{"compound": "monoclinic Ni₂Zr₃Si₄(110) slab", "space_group": "C2/m, No. 12", "system": "10.8 Å film", "method": "HSE12s", "DOS within ~0.2 eV of EF [states/eV per atom]": 0.268}
{"compound": "hexagonal Cd₂Th(101̄1) slab", "space_group": "P6/mmm, No. 191", "system": "13.3 Å film", "method": "DFT-PBEsol", "remark": "doubtful", "DOS within ~0.2 eV of EF [states/eV per atom]": 0.862}
{"compound": "hexagonal Zr₂Hf", "space_group": "P6/mmm, No. 191", "method": "BLYP", "DOS within ~0.2 eV of EF [states/eV per atom]": 0.852, "mean carrier speed at the Fermi energy [10⁵ m/s]": 3.487}
{"compound": "hexagonal CrGe(101̄0) slab", "space_group": "P6/mmm, No. 191", "system": "14.3 Å film", "method": "DFT (LDA)", "DOS within ~0.2 eV of EF [states/eV per atom]": 0.838}
{"compound": "trigonal Ni₂PtCoSi₅", "space_group": "P3m1, No. 156", "method": "DFT-PBEsol", "DOS within ~0.2 eV of EF [states/eV per atom]": 0.383, "VRH shear modulus G [GPa]": 47.69, "polycrystalline Young's modulus (Hill) [GPa]": 131.1, "elastic constant C11 [GPa]": 239.3, "elastic constant C12 [GPa]": 151.0, "elastic constant C13 [GPa]": 137.8}
{"compound": "monoclinic PtSbAs(001) slab", "space_group": "P2₁/c, No. 14", "system": "9.4 Å film", "method": "TM", "DOS within ~0.2 eV of EF [states/eV per atom]": 0.380}
{"compound": "tetragonal Ru₂VNb(110) slab", "space_group": "P4/mmm, No. 123", "system": "8.2 Å film", "method": "HISS", "DOS within ~0.2 eV of EF [states/eV per atom]": 0.611}
{"compound": "trigonal AlIn₂PAs₂", "space_group": "P3̄m1, No. 164", "method": "rev-vdW-DF2", "DOS within ~0.2 eV of EF [states/eV per atom]": 0.505}
{"compound": "monoclinic SnTaZr₂Se₈", "space_group": "Pm, No. 6", "system": "2D slab, 2 layers", "method": "HISS", "DOS within ~0.2 eV of EF [states/eV per atom]": 0.210}
{"compound": "MgYAu2", "space_group": "P63/mmc", "system": "(10-10) surface, 4.0 Å film", "method": "DFT-PBEsol", "DOS within ~0.2 eV of EF [states/eV per atom]": 0.641}
{"compound": "tetragonal TaCrC₂(110) slab", "space_group": "P4/mmm, No. 123", "system": "4.3 Å film", "method": "r2SCAN+SOC", "DOS within ~0.2 eV of EF [states/eV per atom]": 0.534, "magnitude of the largest atomic orbital magnetic moment [μB]": 0.011}
{"compound": "tetragonal CoCu₂Sr₂O₂Se₂", "space_group": "I4/mmm, No. 139", "method": "DFT-r2SCAN", "DOS within ~0.2 eV of EF [states/eV per atom]": 0.256, "near-EF spin polarization [%]": -77.67, "largest on-site spin moment [μB]": 2.169}
{"compound": "rhombohedral Rh₆Ta₇(101̄1) slab", "space_group": "R3̄m, No. 166", "system": "8.8 Å film", "method": "DFT-PBEsol", "DOS within ~0.2 eV of EF [states/eV per atom]": 1.148}
{"compound": "cubic InCoIrHf(110) slab", "space_group": "F4̄3m, No. 216", "system": "9.0 Å film", "method": "DFT (LDA)", "DOS within ~0.2 eV of EF [states/eV per atom]": 0.636, "largest on-site spin moment [μB]": 0.000}
{"compound": "Heusler GaNi₂Nb(110) slab", "space_group": "Fm3̄m, No. 225", "system": "4.2 Å film", "method": "MS1", "DOS within ~0.2 eV of EF [states/eV per atom]": 0.734}
{"compound": "monoclinic AuSb₂S₂", "space_group": "P2₁/m, No. 11", "system": "2D slab, 1 layer", "method": "DFT-HSE06", "remark": "doubtful: the k-mesh, or the interpolation on it, may be too coarse", "DOS within ~0.2 eV of EF [states/eV per atom]": 0.135}